We ran r2SCAN on r2SCAN+rVV10 geometries on a slab model of the tetragonal Hf0.5Zr0.5O2 (101) surface (P42/nmc, free-standing, 6 cation layers) (indexed on a 3.6 × 3.6 × 5.2 Å cell, Hf and Zr in alternate planes, bare, doped with 1 Ce for Hf per 45 Å² cell, dopants in the middle layers) (remark: not checked against measurements) and found that its solution energy (taking up fluorite CeO2 and giving off monoclinic HfO2) is 0.277 eV per Ce and its magnitude of the change on doping in the vacuum-level step is 0.00 eV.